Computed values

DFT-HSE06 run on In5Ga3Te8 in C2, shear strain of +0.75% between the [100] and [010] directions finished: calculated band-gap energy = 0.65 eV
DFT-PBEsol run on CdTiO2S in P4/mmm finished: calculated band-gap energy = 0.00 eV
revPBE run on Pt2GeSi in Pmn2_1, (010)-plane biaxial strain: +1% finished: calculated band-gap energy = 0.00 eV
DFT (LDA) run on MgMnSSe in Pmm2, on the lattice of MgZnSSe finished: calculated band-gap energy = 0.55 eV